Compound; Space group; Case; Method; Remark; Result
Hf_Mo with an adjacent Te vacancy in freestanding single-layer 2H-MoTe2; -; -; rev-vdW-DF2; such values missed their lab check; "(+1/0) charge transition level above the VBM 0.05 eV; (+1/0) charge transition level below the CBM 1.06 eV; position of the +1/0 defect transition level relative to E_vac -5.03 eV; (0/−1) charge transition level above the VBM 0.33 eV; (0/−1) charge transition level below the CBM 0.77 eV; position of the 0/-1 defect transition level relative to E_vac -4.75 eV"
diamond cubic Si; Fd-3m; interstitial Hf, charge +1, spin 3/2, about Td symmetry, nucleus: Si with 4 Si at 2.35 to 2.36 Å, 6.1 Å from the atom with the most spin, mean of 24 alike; r2SCAN on HSE06 geometries; -; N↑ − N↓ in the atom's Voronoi cell 0.012 electrons
reaction of CH3C(O)OOH with Si(GeH3)(SiH3)2(SiH2OH) in water to give CH3COOH and Si(GeH3)(SiH3)2(OSiH2OH); -; purely implicit solvation in pure water, undissociated molecules at 1 M; ωB97M-V/C-PCM//B3LYP-D4; checked against only a few measurements; reaction free energy at 25 °C -502.8 kJ mol⁻¹
hydroxylated monoclinic HfO2(-111) surface with terminal and bridging OH densities of 2.3 and 2.3 nm⁻², respectively; -; "reaction O-H* + (O)2Hf(NEtMe)2* → (O)3Hf(NEtMe)* + HNEtMe (later ligand exchange; following O-H* + Hf(NEtMe)4 → O-Hf(NEtMe)3* + HNEtMe and then O-H* + O-Hf(NEtMe)3* → (O)2Hf(NEtMe)2* + HNEtMe; the grafted Hf is bonded to three O of the surface), slab model with a 1.31 nm² lateral cell"; r2SCAN+rVV10; -; "Bader charge of reacting O (TS) -1.31 e; Bader charge of reacting H (TS) 0.55 e; Bader charge of reacting Hf (TS) 2.56 e; Bader charge of reacting N (TS) -1.26 e"
reaction Si(CH3)3(N(C(CH3)(NCH3))(CH3))* → Si(CH3)2(N(C(CH3)(NCH3))(CH3))* + CH3* on Cu(111); -; -; r2SCAN+rVV10//rev-vdW-DF2; not checked against measurements; energy change of the surface reaction, each species adsorbed on its own -0.03 eV
trilayer with MoSe2 (AbA) at the bottom, MoSe2 (CaC) in the middle and WSe2 (AbA) on top; -; stacking listed bottom to top, anions in uppercase, layers strained to a common in-plane lattice constant; HSE06 on r2SCAN+rVV10 geometries; not checked against measurements; "contribution of layer 2 from the bottom to the conduction band minimum 100 %; contribution of layer 3 from the bottom to the conduction band minimum 0.00 %"
(10-10)-plane 180° domain wall of wz-Al0.500Mg0.250Zr0.250N; -; inversion domain boundary of zigzag IDB* type, one randomly generated alloy arrangement with 216 sites; r2SCAN+rVV10; not checked against measurements; "domain wall energy 149 mJ/m²; mean domain-wall motion barrier (rigid planar wall, one step) 228 mJ/m²"
[TaO(H3SiO4)(OH)3(H2O)]− in water; -; "distorted octahedral, singlet, ligand bound by 1 O, protonated at O ×3; ligand, in any protonation state: silicate"; B3LYP-D4/C-PCM with no outer waters; -; "bond distance R(Ta–O) to the ligand 2.032 Å; Ta–O(oxo) bond distance 1.780 Å; shortest bond distance r(Ta–OH) 1.990 Å; length of the longest tantalum–hydroxide bond 2.066 Å; Ta–Ow bond distance 2.511 Å"
gas-phase ion-pair formation e⁻ + GaMe2Et → GaMe2⁺ + C2H5⁻ + e⁻; -; -; B2GP-PLYP-D3(BJ)//ωB97X-D3(BJ); not checked against measurements; thermochemical onset at 0 K 9.19 eV
OH-terminated amorphous InGaZnO4 (6.9 OH nm⁻²); -; reaction O-H* + Hf(NMe2)4 → O-Hf(NMe2)3* + HNMe2 (Hf(NMe2)4 = tetrakis(dimethylamido)hafnium), 1.16 nm² supercell, gas pressure 10 Pa; transition-state theory on optB88-vdW//r2SCAN+rVV10; "r2SCAN+rVV10 missed its lab check on sticking probabilities; a lower path may exist; a lower, reacted state exists; one patch of a glass that a learned potential made; the slab has a lower form"; "Ea(from adsorbed state, 250 °C) in the Arrhenius rate law 0.78 eV; log10 of the forward rate constant from the adsorbed state (s⁻¹) at 250 °C 5.9; log10 of the back-reaction rate constant in s⁻¹ at 250 °C 5.4; log10 of the reaction probability per impingement at T = 250 °C 0.0"
the gas-phase ion-pair formation e⁻ + Sn(O)H → SnH⁺ + O⁻ + e⁻; -; -; PBE0-D3(BJ)//ωB97X-D3(BJ); not checked against measurements; thermochemical onset at 0 K 9.55 eV
Na (single atom) / free-standing pristine 1L 1T-HfSe2; -; -; RPBE on r2SCAN+rVV10 geometries; "not checked against measurements; may not be converged"; cross-layer diffusion barrier starting at the landing site 4.00 eV
reaction H2O + [SiH2(BH3)(SiH2OH)]⁻ = SiH2(OH)2 + [SiH3(BH3)]⁻ (aqueous, as written); -; purely implicit solvation in pure water, undissociated molecules at 1 M; ωB97M-V/SMD//B3LYP-D4; checked against only a few measurements; "reaction free energy at 25 °C -113.9 kJ mol⁻¹; ΔrE (electronic) -98.1 kJ mol⁻¹"
clean Mo(110) surface; -; "band of the in-plane vibration of H bonded to three Mo (mixed with the up-and-down vibration of H bonded to three Mo; the lower in wavenumber of 2 such; one mode per cell) at the reacting site before the step Cl* + H* → HCl (earlier: HCl dissociates at a bond to H), computational cell 1.1 nm² in area"; PBEsol; not checked against measurements; IR intensity per cell with the field normal to the surface 0.4 km/mol
gaseous Fe(CO); -; name: carbonyliron; binary-encounter-Bethe (BEB) theory on Hartree-Fock orbitals with an ωB97M-V threshold; "not checked against measurements; Hartree-Fock's electronic state may differ from DFT's; a ground state's spin is unsure"; "total ionization cross section at an incident electron energy of 8 eV 0.305 Å²; total ionization cross section at an incident electron energy of 10 eV 0.965 Å²; total ionization cross section at an incident electron energy of 12 eV 1.52 Å²; total ionization cross section at an incident electron energy of 15 eV 2.19 Å²; total ionization cross section at an incident electron energy of 20 eV 3.31 Å²; total ionization cross section at an incident electron energy of 30 eV 5.02 Å²"
amorphous-phase Y2Si2O7; -; reaction Y-O + HF → Y-F + H-O of one molecule with one Y-O bond, at one 2.26 Å bond picked for a low transition state and for a low product, with the attacked Y bonded to 8 O, and the leaving O to 1 Si and 2 Y at angles of 98° and 141° to the bond; PBE0-D3(BJ) on r2SCAN+rVV10 geometries; a learned potential made the glass; computed Γ-point band gap of the cell before the molecule is introduced 6.71 eV
Ir(111) with a quarter monolayer of O adsorbed at fcc hollows in a (2×2) pattern; -; "surface O atom (bonded to Ir, and to C of the adsorbate; 0.8 Å above the adsorbate-free surface's top heavy atom) beside intact adsorbed pyrrole, coverage 0.98 × 10¹⁴ cm⁻²"; PBEsol ΔSCF on r2SCAN+rVV10 geometries; "its lab check passed, but had no case like this; a bond of the surface opens"; O 1s binding energy (referenced to the Fermi level, calibrated to one measured line) 530.30 eV
NO on the hydroxylated (0001) surface of hexagonal La2O3 carrying 10.0 OH groups per nm²; -; molecular adsorbate, areal density 0.83 nm⁻²; ωB97M-V//r2SCAN+rVV10; "not checked against measurements; one of several forms of this termination; the surface is metastable, as it has a lower form"; adsorption energy (negative if bound) -0.24 eV
vacancy-compensated Ba-doped Pca2₁ HfO2, Ba on 3.12% of cation sites and vacancies on 1.56% of O sites; -; (111) epitaxial film, biaxial strain of +2%, alloy modelled by one Hf31BaO63 SQS, spatially uniform switching via a tetragonal structure; r2SCAN+rVV10; "this method missed its lab check; the tetragonal structure is no minimum here, so the path may pass by others; real films switch at far lower fields"; "forward intrinsic coercive field (maximum-slope estimate from the switching path) 13.6 MV/cm; intrinsic coercive field from the maximum slope of the switching path, backward 7.0 MV/cm"
isolated Te⁰–Cs⁰ atom pair; -; lowest electronic state found, head-on collision, vs. center-of-mass energy; scalar-relativistic ωB97M-V; not checked against measurements; "apsis of the collision at 1000 eV 0.751 Å; apsis of the collision at 3000 eV 0.538 Å"
densified amorphous SiO2; -; reaction Si-O + H2O → Si-OH + H-O of one molecule with one Si-O bond, at one 1.65 Å bond picked for a low transition state, with the attacked Si bonded to 4 O, and the leaving O to 2 Si at an angle of 123° to the bond, with the molecule beside it, before it reacts; r2SCAN+rVV10; the glass is a bond-switching model; "r(Si_attacked–O_leaving) 1.73 Å; distance of the molecule's oxygen atom from the attacked silicon atom 1.84 Å; interatomic distance between the reacting molecule's O and the migrating H 0.99 Å; internuclear distance r from the migrating H to the leaving-group O 2.23 Å"
c-indium sesquioxide; -; Ru(In), charge +2, spin 3/2, on the In site with 6 O at a mean 2.18 Å, about S6 symmetry, nucleus: O with 4 In at 2.11 to 2.25 Å, 4.01 Å from the atom with the most spin, mean of 6 alike; DD-PBE0 on HSE06 geometries; -; "a_iso(¹⁷O) -0.59 MHz; anisotropic part b of the ¹⁷O hyperfine interaction (A∥ = a_iso + 2b) -0.34 MHz; ¹⁷O nuclear quadrupole coupling e²Qq/h 1.73 MHz; N↑ − N↓ in the atom's Voronoi cell 0.004 electrons"
fluorinated wz-ZnO(10-10), 11.9 F nm⁻²; -; reaction Zn(dmae)2* → Zn vacancy + Zn(dmae)2(g) (dmae = 2-dimethylaminoethoxide) at a top Zn atom (originally bonded to 4 F and 1 O), periodic surface cell, 1.34 nm² in area; r2SCAN+rVV10; "not checked against measurements; the surface is metastable, as it has a lower form"; energy change on desorption of the etch product 3.66 eV
dysprosium(III) oxide; Ia-3, No. 206; N(i); DD-RSH-CAM; "a lower state may be missing; a further charge may be stable; this method missed its lab check"; q_max (stable charge states) 3 e
isolated Sn⁰–Ba⁰ atom pair; -; classical trajectories on the repulsive branch of the lowest potential curve found, at the stated c.m. energy; scalar-relativistic PBE0; not checked against measurements; "transport cross section at 100 eV 6.11 Å²; transport cross section at 300 eV 3.80 Å²; transport cross section at 1000 eV 2.13 Å²; transport cross section at 3000 eV 1.13 Å²"
clean Si(001)-2×1, with one P atom just under the site; -; reaction SiH3CH3(g) → SiH2CH3* + H* (dissociative adsorption) at the two atoms of one dimer (bare Si and bare Si), 2.36 nm² cell; transition-state theory on rev-vdW-DF2//r2SCAN+rVV10; r2SCAN+rVV10 missed its lab check on barriers; "lg(k/s⁻¹), adsorbed state → TS, at 800 °C 10.5; lg(k/s⁻¹), adsorbed state → TS, at 1000 °C 10.8"
reaction Ti(N(CH3)2)* → Ti(CH3NCH2)* + H* on Al-terminated γ-TiAl(110); -; -; optB88-vdW//rev-vdW-DF2; "the same calculation in rev-vdW-DF2 missed its lab check; the barrier may be too low, as DFT didn't follow the whole path"; activation energy from the adsorbed reactant 0.58 eV
zinc-blende Si0.5Ge0.5; -; Ca hopping between interstitial positions, an ordered alloy, path: the lowest for long-range travel, charge +2; PBEsol; not checked against measurements; "lowest principal value of the migration dipole tensor, P_saddle − ⟨P_ground⟩ with the ground state averaged over its orientations (positive when it dilates the lattice) -7.7 eV; intermediate principal value of the saddle-point elastic dipole tensor relative to the orientation-averaged ground state (positive = expansive) 7.3 eV; largest principal value of the saddle-point elastic dipole tensor relative to the orientationally averaged ground-state dipole tensor (positive for lattice expansion) 7.3 eV"
Li/Ti co-substituted wurtzite AlN with cation-site fractions of 4.17% Li and 8.33% Ti; -; zero pressure, one Al42Ti4Li2N48 SQS, single-domain state; HSE06; not checked against measurements; "C11 367 GPa; C12 136 GPa; C13 115 GPa; C33 323 GPa; C44 113 GPa"
the aqueous cleavage of the Si-Br bond of Si(SiH3)3-Br (a cluster model of silicon after a halogen's etch) by acid hydrolysis with H3O⁺; -; 3 further explicit waters, etchant at 1 mol/L, associative path; LC-ωPBE-D3(BJ)/SMD//B3LYP-D4; "this method missed its lab check; the change with temperature is unreliable; rough, as its top isn't a saddle; probably too high, as the hydronium must stay beside the bond"; "log10 of the Eyring rate constant per bond (s⁻¹) at 80 °C and 1 M etchant -2.5; log10 of the Eyring rate constant per bond (s⁻¹) at 160 °C and 1 M etchant -1.5"
surface reaction CH3C(O)2CHC(CH)O(ads) + O(ads) → CH3C(O)2CHC(C)O(ads) + OH(ads) on Ru(10-11); -; -; harmonic transition-state theory on rev-vdW-DF2; this method missed its lab check on barriers; "log10 of the forward rate constant in s⁻¹ at 200 °C, per site at unit coverages -3.5; log10 of the forward rate constant in s⁻¹ at 300 °C, per site at unit coverages -0.6; log10 of the forward rate constant in s⁻¹ at 400 °C, per site at unit coverages 1.4; log10 of the reverse rate constant in s⁻¹ at 300 °C, per site at unit coverages -0.4"
isolated C⁰–Na⁰ atom pair; -; lowest electronic state found, head-on collision, vs. center-of-mass energy; scalar-relativistic LDA; not checked against measurements; "apsis of the collision at 1 eV 1.525 Å; apsis of the collision at 3 eV 1.417 Å; apsis of the collision at 10 eV 1.149 Å; apsis of the collision at 30 eV 0.863 Å; apsis of the collision at 100 eV 0.616 Å; apsis of the collision at 300 eV 0.4331 Å"